We ran PBE on PbZrO₃ (PZO) (I4/m) and found that its volumetric mass density is 6.402 g/cm3, its average nearest-neighbor distance ⟨d_NN⟩ is 2.041 Å, its a is 13.41 Å, its c-axis length is 3.994 Å and its average distance from the Zr site to its 4 nearest neighbors is 2.026 Å. As measured, PbZrO3 (Pbam) has a density of 8.3 g/cm³.

We ran LDA on AsSb₃ (Cm) (biaxially strained by +0.5% in the (100) plane) (remark: doubtful) and found that its DOS within ~0.2 eV of E_F is 0.130 states/eV per atom.

When pyrite-type palladium disulfide is calculated with r2SCAN (remark: doubtful: the cell is unstable against strain in DFT), the elastic constant C11 is 87.20 GPa, the elastic constant C12 is 110.8 GPa and the elastic constant C44 is 35.61 GPa.

When PbCaTi2O6 (P4/mmm) (at 3 GPa) is calculated with HSEsol, the calculated lowest direct bandgap is 3.416 eV.